A surface Hf atom (bonded to 5 O, and to Cl of the adsorbate; 0.9 Å below the adsorbate-free surface's top heavy atom) beside intact adsorbed TaCl5 on clean (001)-oriented monoclinic HfO2 surface (areal coverage of 0.95 per square nanometer) was studied in PBEsol ΔSCF on r2SCAN+rVV10 geometries (remark: its lab check passed, but had no case like this; the surface is metastable, as it has a lower form; its calibration, in a metal, may not carry over; at best metastable, as a reacted form is lower; less sure for a transition metal in a compound), where its core-level Hf 4f7/2 binding energy (from the vacuum level of the adsorbate-free surface, calibrated to one measured line) equals 21.67 eV.